First-principles data

Cr3AlSi5 (C2, monoclinic) was studied in r2SCAN, where its net moment equals 0.11 μB/atom.
Within r2SCAN, LiSCN (C2/m, monoclinic) is found to have an energy of formation of -0.42 eV/atom.
Cd3SCl4 (R3m, rhombohedral) was studied in r²SCAN+D4, where its density equals 4.44 g/cm³ and its energy above competing phases equals 31 meV/atom.
Cd2WS4Cl2 (C222, orthorhombic) was studied in r²SCAN+rVV10 with independent particles and HSE06's gap, where its electronic permittivity by independent particles equals 5.24, its spread of the onset of absorption between polarisations equals 0.60 eV, its limiting solar efficiency of a film 500 nm thick equals 9.9 % and its absorption coefficient at 589 nm equals 0.00 per μm.